DFT results

At the mBEEF level, a La-for-Sr substitution (La_Sr) in cubic SrPdAg4 [F-43m] (1 in 4) shows an energy of substitution of -0.9 eV. At the r2SCAN+D3(BJ) level, a neutral vacancy on the S sublattice (V_S) (next to 3 Sn) in trigonal SnPt2S2Se4 [P3m1] (36-atom cell, from the pure elements) shows a ΔEf of 2.0 eV. At the MN15-L level, NbWTi4Si2C8 [Pm] shows a theoretical bandgap of 0.0 eV. At the HSE level, the (10-10) face of trigonal NbWMn4 [P-3m1] (12.2 Å film) (remark: doubtful: it includes the strain energy of another functional's geometry) shows a surface energy σ of 3.4 J m⁻². According to TM, monoclinic ScZr5N6 [C2/m] has an electronic DOS in a window of about ±0.4 eV centered on the Fermi energy of 0.308 states/eV per atom. At the r²SCAN level, triclinic Hf3Nb4C2N5 [P1] shows an a-axis length of 3.158 angstrom, a b-axis length of 7.147 angstrom and a unit cell dimension c of 7.850 angstrom. According to GGA-PBEsol, the (11-20) face of rhombohedral RbLi2InCl6 [R-3] (9.6 Å film) has a VBM depth below vacuum of 7.3 eV. According to HSE, rhombohedral Y7CoI12 [R-3] has a theoretical widest band gap in the vicinity of the Fermi level of 0.784 eV and a theoretical energy gap between occupied and unoccupied states of 0.784 eV. At the rVV10 level, a two-dimensional crystal of monoclinic Nb3ReSe8 [Cm] (2 layers) shows a cleavage energy Ecl of 0.5 J m⁻². At the r2SCAN+rVV10+SOC level, a two-dimensional crystal of Bi2In3SbTe9 (remark: doubtful) shows an E_vac − E_CBM of 5.0 eV. At the r²SCAN level, the (001) surface of Hf2CrN3 [Immm] (18.4 Å film) shows an electronic DOS in a window of about ±0.2 eV centered on the Fermi energy of 0.234 states/eV per atom, a spin polarization near the Fermi level of 2.45 % and a largest local magnetic moment (spin contribution) of 2.688 μ_B. At the PET-OMAD-S (machine-learned potential) level, triclinic La8CuSn2 [P-1] shows a cell volume per atom of 30 Å^3/atom. At the HSE level, the (010) face of orthorhombic RhPtGe2 [Pmn2_1] (5.5 Å film) shows a theoretical bandgap of 0.0 eV. At the DFT-LDA level, orthorhombic Cs2Mg2Zn6As5P [Fmm2] (remark: doubtful: it includes the strain energy of another functional's geometry) shows an E_form of -0.4 eV atom⁻¹. At the r²SCAN level, a Sb-for-Si substitution (Sb_Si) (site 2 of 3) in cubic Fe11Si5 [Pm-3m] (5% Sb) shows an electronic DOS in a window of about ±0.4 eV centered on the Fermi energy of 0.782 states/eV per atom, a spin polarization near the Fermi level of -29.75 %, a net μ_spin per cell of 79.63 μ_B and a largest local magnetic moment (spin contribution) of 2.752 μ_B. At the OFR2 level, a P-for-N substitution (P_N) (site 2 of 2) in trigonal Hf2Ti3N4 [P-3m1] (1 in 16) (remark: doubtful: it includes the strain energy of another functional's geometry) shows an energy of substitution of 3.8 eV. Experiment gives Cu2ZnGeS4 (I-42m) a band gap of 2.25 eV (stannite, 300 K, direct). According to HSE, stannite CZGS has a theoretical widest band gap in the vicinity of the Fermi level of 1.713 eV and a theoretical energy gap between occupied and unoccupied states of 1.713 eV. According to HSE12s, the (100) face of tetragonal Zr6PdIn [I4/mmm] (6.6 Å film) has an electronic DOS in a window of about ±0.2 eV centered on the Fermi energy of 1.222 states/eV per atom. According to MACE-MPA-0 (machine-learned potential), monoclinic NaLiPdZnO4 [P2/m] has a cell volume per atom of 11 Å^3/atom. According to GGA-PBEsol, a (101) film of Mg2PdSn2 (about 9 Å thick (on the ordered crystal's own axes), with Cd for the outermost Mg) has a theoretical bandgap of 0.0 eV. According to optB88-vdW, a two-dimensional crystal of monoclinic Zr2TiPdTe8 [Pm] (2 layers) has a theoretical bandgap of 0.0 eV. At the PBEsol+D3(BJ) level, the (10-11) face of trigonal CaZn2Bi2 [P-3m1] (10.4 Å film) shows an E_vac − E_CBM of 3.8 eV. According to BEEF-vdW, the (001) face of monoclinic TaMo2Si6 [C2/m] (9.0 Å film) has an electronic DOS in a window of about ±0.2 eV centered on the Fermi energy of 0.535 states/eV per atom. According to rVV10, a neutral vacancy on the Ca sublattice (V_Ca) in monoclinic Ca2CdI6 [C2/m] (27-atom cell, from the pure elements) has a ΔEf of 6.3 eV. According to GGA-PBEsol, Ta substituting for Zr (next to 8 In and 4 Zr) in Zr4AuIn3 [P4/mmm] (1 in 16) (remark: doubtful) has an energy of substitution of 1.3 eV. At the r²SCAN level, hexagonal FrYO2 [P6_3/mmc] shows an E_form of -2.8 eV atom⁻¹. According to r²SCAN, a neutral vacancy on the Rh sublattice (V_Rh) (site 2 of 2) in tetragonal FeRh2Co [I-4m2] (32-atom cell, from the pure elements) (remark: doubtful) has a ΔEf of 1.6 eV. According to SevenNet-l3i5 (machine-learned potential), the (10-10) surface of RhNi3 [P63/mmc] (8.8 Å film) has a surface energy σ of 2.1 J m⁻². According to r2SCAN+SOC, the (11-20) face of rhombohedral magnesium zirconate [R-3] (10.7 Å film) has a theoretical minimum direct band gap of 4.034 eV. According to GGA-PBEsol, rhombohedral BaCuZn2 [R-3m] has an incompressibility of 48 GPa. At the r²SCAN level, a S-for-Se substitution (S_Se) (site 4 of 4) in orthorhombic W3ReSe8 [Imm2] (1 in 16) shows an electronic DOS in a window of about ±0.4 eV centered on the Fermi energy of 0.168 states/eV per atom. At the BEEF-vdW level, the (110) face of tetragonal Zr4TiIn5 [P4/mmm] (6.5 Å film) shows a theoretical bandgap of 0.0 eV.